A neutral C vacancy in Ti4SnC2Se (space group P-6m2) (32-atom cell, from the pure elements) was studied in vdW-DF2 (remark: doubtful: it includes the strain energy of another functional's geometry), where its E_form equals 3.04 eV.
Within mTASK, bismuth incorporated on the selenium sublattice in BeZnSeTe (space group R3m, no. 160) (1 in 7) is found to have a total spin moment per cell of 1 μ_B and a maximum spin magnetic moment on a single atom of 0.312 μ_B.
A (010)-oriented film of Y₂PtGa₂ (about 8 Å thick (on the ordered crystal's own axes), with Al for the outermost Ga) was studied in PBEsol, where its electronic density of states near the Fermi level (within about 0.2 eV) equals 0.848 states/eV per atom.
The (001) surface of HgP2 (space group P43212) (4.9 Å film) was studied in LDA, where its valence band maximum below the vacuum level equals 4.87 eV.
Within HSE12s, IrAl₃ (space group Cmcm, no. 63) is found to have a theoretical electronic band gap of 0.00 eV.
A (0001)-oriented film of Co (cobalt metal) (about 10 Å thick) was studied in HSE06 (remark: doubtful), where its WF equals 4.68 eV.
A nanosheet of SrPb₂O₂Cl₂ (space group C2/m, no. 12) (1 layer) was studied in r²SCAN (remark: doubtful: it includes the strain energy of another functional's geometry), where its E_form equals -1.89 eV per atom.
Neutral rhodium on the iron site in FeRhNi₂ (space group P4/mmm, no. 123) (32-atom cell) was studied in r²SCAN, where its mean radial shift ⟨Δr⟩ of the defect's first neighbours (negative if inward) equals 0.011 Å and its largest atomic shift in the host crystal equals 0.037 Å.
Within r²SCAN, Ru₂Ir₂CuAl₃ (space group R3̄m, no. 166) is found to have a unit-cell parameter a of 4.210 Å, a c-axis lattice parameter of 20.59 Å, a mass density of 11.52 g/cm³, a mean nearest-neighbour distance of 2.556 Å and a shortest interatomic distance d_min of 2.538 Å.
Within LDA, CsKTl2Se4 (space group I422) is found to have a cell volume per atom of 29.7 Å³ per atom.
Within HSE06, the ScTiN(100) surface (space group Pnma, no. 62) (8.0 Å film) (remark: doubtful: it includes the strain energy of another functional's geometry) is found to have a specific surface energy of 1.79 J m-2.
the Ga₄AlP₄As(100) surface (space group I4̄m2, no. 119) (3.9 Å film) was studied in HSE06, where its theoretical electronic band gap equals 2.69 eV.
the D019 Fe₃Ge(101̄1) surface (6.0 Å film) was studied in PET-OMat-S (machine-learned potential), where its specific surface energy equals 1.91 J m-2.
A neutral beryllium vacancy (site 2 of 2) in Be₂ZnTe₃ (space group Cc, no. 9) (36-atom cell) was studied in PBEsol (remark: doubtful: the moment doesn't fit the electron count, so bands are partly filled on this k-mesh), where its total spin moment per cell equals 0.505 μ_B and its maximum spin magnetic moment on a single atom equals 0.046 μ_B.
A sheet of Sn4TeS7 (space group P3m1) (2 layers) was studied in r²SCAN (remark: doubtful), where its electron affinity equals 5.64 eV.
the InGa₄N₂As₃(112̄0) surface (space group R3m, no. 160) (7.4 Å film) was studied in N12, where its valence band maximum below the vacuum level equals 4.60 eV.
Within r²SCAN, FePt₃Au₂ (space group C2/m, no. 12) is found to have a cell volume per atom of 15.6 Å³ per atom.
Rh₄Co (space group R3̄m, no. 166) was studied in PBEsol, where its unit-cell parameter a equals 2.649 Å, its c-axis lattice parameter equals 32.08 Å, its mass density equals 12.02 g/cm³, its mean nearest-neighbour distance equals 2.591 Å and its shortest interatomic distance d_min equals 2.552 Å.
La₃LuO₆ (space group Cm, no. 8) was studied in PBEsol (remark: doubtful), where its direction-averaged hole mass mh (harmonic mean) equals 2.666 mₑ.
A (001)-oriented film of TiIn (about 10 Å thick ({10-10} on the underlying hexagonal axes), with Ga for the outermost In) was studied in HSE06 (remark: doubtful), where its WF equals 4.47 eV.
The neutral nitrogen self-interstitial in Sc₃TiN₄ (space group Cmmm, no. 65) (32-atom cell, from the pure elements) was studied in LDA (remark: doubtful: it includes the strain energy of another functional's geometry), where its E_form equals 2.34 eV.
Sc7TaAg4Zn4 (space group I4/mmm) (close pair) was studied in BEEF-vdW (remark: doubtful: it includes the strain energy of another functional's geometry), where its energy of the pair relative to the two isolated defects equals -0.320 eV.
Within mBEEF, Sr₂SnO₄ (distrontium stannate) (space group Fddd, no. 70) is found to have an E_form of -2.57 eV per atom.
Within HSE06, neutral nickel on the aluminum site in Ti₂Ru₂NiAl (space group P3m1, no. 156) (36-atom cell) is found to have an electronic density of states near the Fermi level (within about 0.4 eV) of 0.471 states/eV per atom.